Computed values

## orthorhombic ordered AlP$_{0.25}$Sb$_{0.5}$As$_{0.25}$ (space group Pmm2)
PET-MAD-S 1.6 (machine-learned potential) results
remark: without LO-TO splitting
highest Γ-point phonon frequency: 382 1/cm

## WMoS2Se2 (space group P3m1), +1.2% shear strain between [11-20] and [0001]
GFN1-xTB (tight binding) results
strain energy E$_{s}$: 0.080 meV atom⁻¹
σ$_{shear}$: 0.119 GPa

## hexagonal LiCo$_{2}$ (space group P6$_{3}$/mmc), NSP calculation
GGA-PBEsol results
a: 4.575 angstrom
unit-cell parameter c: 7.438 angstrom
density: 6.148 g/cm³
average nearest-neighbor distance ⟨d$_{NN}$⟩: 2.380 angstrom

## tetragonal lithium lanthanum tungstate (LiLaW$_{2}$O$_{8}$) (space group I$\bar{4}$), (001) plane strained biaxially by -3%, remaining dimensions unchanged
GGA-PBEsol results
average nearest-neighbor distance ⟨d$_{NN}$⟩: 1.897 angstrom
minimum distance from W to its nearest neighbors: 1.796 angstrom
first-shell W bond distance (max.): 1.799 angstrom

## Ti2PtCo (space group P4/mmm)
SCAN results
DOS near E$_{F}$ (about ±0.2 eV): 1.189 states/eV per atom

## trigonal ScCu$_{2}$GaO$_{4}$ (space group P$\bar{3}$m1), under uniaxial strain of -1.6% in the [0001] direction
PBE+U results
calculated bandgap: 1.13 eV

## trigonal In$_{2}$AlAsSb$_{2}$ (space group P3m1)
LDA results
DOS near E$_{F}$ (about ±0.2 eV): 0.037 states/eV per atom

## orthorhombic ordered Sn$_{0.5}$Si$_{0.5}$O$_{2}$ (space group F222)
GGA-PBE results
remark: doubtful
hole effective mass m$_{h}$* harmonically averaged over directions: 2.851 m_e

## MgHgSe2 (space group R3m), +1.6% biaxial strain in the (0001) plane, other dimensions held
MACE-MPA-0 (machine-learned potential) results
wavenumber of the lowest-lying optical phonon at the Brillouin zone centre (negative if imaginary): 39.11 1/cm

## B6N3AsP2 (space group Cm), +3% biaxial strain in the (001) plane
LAK results
calculated bandgap: 0.28 eV

## Ga2NP (space group P-4m2)
GGA-PBEsol results
elastic stiffness c44: 84.29 GPa

## tetragonal CuSiSb$_{2}$ (space group P4/mmm), pressure: 6 GPa
PW91+SOC results
atomic volume: 19.2 Å³ per atom

## BiSbI$_{6}$, nanosheet, ε$_{biax}$ = +1.6% in plane
r²SCAN results
ionization potential (IP): 6.56 eV

## monoclinic Ti$_{2}$P$_{3}$I$_{3}$ (space group Pm)
RPBE results
remark: doubtful: it includes the strain energy of another functional's geometry
heat of formation: -0.37 eV per atom

## orthorhombic ordered Ta$_{5}$Ge$_{1.5}$Si$_{1.5}$ (space group Fmm2)
LDA results
DOS near E$_{F}$ (about ±0.4 eV): 0.376 states/eV per atom

## rocksalt germanium carbide
GGA-PBE results
atomic volume: 10.6 Å³ per atom

## hcp gold (space group P6$_{3}$/mmc)
r²SCAN results
remark: doubtful
average nearest-neighbor distance ⟨d$_{NN}$⟩: 2.901 angstrom

## SiPb (space group I-4m2)
GGA-PBE results
DOS near E$_{F}$ (about ±0.2 eV): 0.463 states/eV per atom
average v$_{F}$: 12.12 10⁵ m/s

## orthorhombic CsCu$_{2}$I$_{3}$ (space group Cmcm)
GGA-PBEsol results
electron effective mass m*: 0.27 m_e

## MgZnO2 (space group P3m1), P3m1 order with 17% unlike pairs
HSE results
remark: doubtful: it includes the strain energy of another functional's geometry
energy difference ΔE with respect to the P3m1 arrangement having 33% dissimilar-atom pairs: 2.067 meV atom⁻¹

## hexagonal aluminum nitride (AlN) (space group P$\bar{6}$m2), starting from the WC-type structure
r²SCAN+rVV10 results
energy difference ΔE with respect to the P$\bar{6}$m2 phase: 356.8 meV atom⁻¹

## rhombohedral Sn$_{3}$PO$_{4}$F$_{3}$ (space group R3)
revTPSS results
electron effective mass m*: 0.85 m_e

## tetragonal barium tritelluride (BaTe$_{3}$) (space group P$\bar{4}$2$_{1}$m)
GGA-PBEsol results
bulk modulus B: 33 GPa

## TiSSe, nanosheet
GGA-PBE results
remark: doubtful
E$_{vac}$ − E$_{F}$: 5.46 eV